{"compound": "rhombohedral InAlO3", "space_group": "R3m", "method": "PBE", "lowest optical phonon at the zone centre (negative if imaginary) [cm⁻¹]": 176.8}
{"compound": "tetragonal ordered BaTi0.5Zr0.5O3", "space_group": "P4mm", "method": "PBEsol", "density [g/cm³]": 6.130, "mean distance to the nearest neighbour [Å]": 2.139, "lattice constant a [Å]": 5.747, "lattice constant c [Å]": 4.180, "mean distance from the Zr site to its 6 nearest neighbours [Å]": 2.095}
{"compound": "C", "system": "isolated sheet", "method": "GFN1-xTB (tight binding)", "remark": "without LO-TO splitting", "highest zone-center phonon frequency [cm⁻¹]": 1506}
{"compound": "rhombohedral ordered Ge1.5Si1.5N4", "space_group": "R3", "method": "AM05", "remark": "doubtful", "hole mass (harmonic mean over directions) [m_e]": 1.422}